Simulation summary

adsorbed Cl₂ on clean TiN(100) (coverage 0.86 per nm², reacted: split into 2 × Cl (on Ti), 1 Cl-Cl bond opened) was studied in vdW-DF2, where its min. d(Cl–Ti), adsorbate Cl to surface Ti equals 2.34 Å.